DFT results

When tetragonal Cu2MoSe4 in I-42m is calculated with HSE06, the optical absorption threshold at 10 per micron is 2.139 eV, the reflectance at 589 nm is 36.87 %, the n at 589 nm is 4.057, the extinction coefficient κ (λ = 589 nm) is 0.363, the n at 193 nm is 1.648 and the extinction coefficient κ (λ = 193 nm) is 1.544. We ran PBEsol on monoclinic zinc molybdate in P2/c and found that its optical absorption threshold at 10 per micron is 2.776 eV, its reflectance at 589 nm is 25.70 %, its n at 589 nm is 3.056, its extinction coefficient κ (λ = 589 nm) is 0.008 and its n at 193 nm is 2.087.